First-principles data

CO3Sb [R-3m] was studied in LDA, where its formation energy from the elements equals -1.4 eV atom⁻¹.